C6H6/Rh(100) adsorption system
functional: rev-vdW-DF2
shortest C–Rh bond length between adsorbate and surface: 2.12 angstrom
d_max(C-C) within the adsorbate: 1.46 angstrom